Calculations on the Co-Ni-Cu-Al compound CoNiCu3Al5 (P4mm, tetragonal) with DFT-r2SCAN yield a N(E) within ~0.4 eV of EF of 0.202 states/eV per atom, a spin polarisation near the Fermi level of 8.95 % and a maximum local spin moment of 0.859 Bohr magnetons.
With DFT-PBEsol, we obtain for a copper dopant on a ruthenium site (Cu(Ru)) in Ta-Mn-Ru compound TaMn4Ru (F-43m, cubic) (1-in-4 replacement) (remark: doubtful: the average over energy may be far from the value at the Fermi level itself, and can even change the other way) a N(E) within ~0.4 eV of EF of 1.247 states/eV per atom.
With DFT-PBEsol, we obtain for HfZr5C2P2 (Amm2, orthorhombic) a N(E) within ~0.4 eV of EF of 0.453 states/eV per atom and a mixing energy relative to Zr3CP and Hf3CP in the Cmcm structure of -5.233 meV atom⁻¹.
Calculations on a neutral Sc vacancy (next to 6 Ag, 2 Cu and 6 Sc) in Sc6Ag5Cu (Immm) (24-atom cell) with DFT-PBEsol yield a N(E) within ~0.4 eV of EF of 0.906 states/eV per atom.
Calculations on the strontium bismuth arsenide SrBiAs (Cmcm, orthorhombic) with DFT-PBEsol (remark: doubtful) yield a N(E) within ~0.4 eV of EF of 0.355 states/eV per atom.
With DFT-HSE06, we obtain for a neutral yttrium antisite on the zinc site (Y(Zn)) (14-fold site) in Mg-Y-Zn compound MgY3Zn4 (R-3m, rhombohedral) (32-atom host supercell) a N(E) within ~0.4 eV of EF of 0.539 states/eV per atom.
Calculations on the Au-In-Bi compound Au4In7Bi (P-43m, cubic) with DFT-r2SCAN yield a N(E) within ~0.4 eV of EF of 0.328 states/eV per atom.
Calculations on a calcium dopant on a zirconium site (Ca(Zr)) (12-fold site) in zirconium telluride Zr5Te4 (I4/m, tetragonal) (1-in-15 replacement) with DFT-HSE06 yield a N(E) within ~0.4 eV of EF of 0.545 states/eV per atom.